Simulation summary

* Sc_Hf defect near the interface between amorphous HfO2 and the amorphous SiO2 beneath it, z = 0.0 Å into a-HfO2 (z = 0 at interface 2), bonding neighbors: 7 O: HISS (remark: one site in one model; a metastable level in HSE06; involves a charge at which the stack's own anions bond to each other; the same calculation in HSE06 missed its lab check) Fermi level above the amorphous HfO2 VBM at which charge states +1 and 0 have equal formation energy 1.40 eV
* V_O with added H near the a-HfO2/a-Al2O3 interface, at a depth of 0.9 Å in amorphous HfO2 from interface 1: DFT-r2SCAN (remark: one site in one model; a metastable level in HSE06; the glass itself may hold the carrier; the passivant doesn't stay bonded at the defect; includes a wider rearrangement of the stack; the same calculation in HSE06 missed its lab check) Fermi level above the amorphous HfO2 VBM at which charge states +3 and +2 have equal formation energy 4.18 eV, Fermi level above the amorphous HfO2 VBM at which charge states +2 and +1 have equal formation energy 0.52 eV